1. Bi3AsTe6 (space group R3m): r2SCAN-L (remark: doubtful: it includes the strain energy of another functional's geometry) formation energy -0.18 eV/atom
2. lithium borocarbide (space group P-6m2): DFT-HSE06 (remark: doubtful: it includes the strain energy of another functional's geometry) formation energy -0.42 eV/atom
3. Au2ZnSnS3Te (space group Cm): DFT-r2SCAN formation energy -0.28 eV/atom
4. CsAcO2 (space group P6_3/mmc): DFT-r2SCAN formation energy -2.74 eV/atom
5. Au2PdSn (space group I-4m2): DFT-PBEsol formation energy -0.22 eV/atom
6. Zn4TeSe3 (space group P-43m): DFT (LDA) formation energy -0.60 eV/atom
7. Ga3AlSbAs3 (space group Pm): DFT-HSE06 formation energy -0.41 eV/atom
8. Rb3AuBr2 (space group I4/mmm): MS1 formation energy -1.35 eV/atom
9. ZnSc2Zr (space group P4/mmm): r2SCAN+SOC (remark: doubtful: it includes the strain energy of another functional's geometry) formation energy -0.21 eV/atom
10. Ni2Cu3Al2 (space group C2/m): AM05 (remark: doubtful: it includes the strain energy of another functional's geometry) formation energy -0.32 eV/atom
11. Cu2HgIn2Se4S (space group Cm): DFT-r2SCAN formation energy -0.51 eV/atom
12. In2AlPAs2 (space group Cm): DFT-PBEsol formation energy -0.29 eV/atom